Within r²SCAN on rescaled PBEsol geometries, (0001) cleavage through a layer of substitutional Ca on Co sites in Co [P63/mmc, hexagonal] (Ca coverage 4.78 atoms nm⁻² or 1 per 4 primitive 1×1 cells, no net cell charge, cleavage through a 1.98 Å interlayer gap) (remark: not checked against measurements) is found to have a W_sep(with Ca) − W_sep(pure) per Ca atom for rigid cleavage of -0.86 eV, a critical cleavage stress σ_c for rigid separation, estimated at the PBEsol peak-stress opening of 26.8 GPa and a relative change in maximum cleavage stress compared with the pristine crystal, estimated at the PBEsol peak-stress separation of -22.9 %.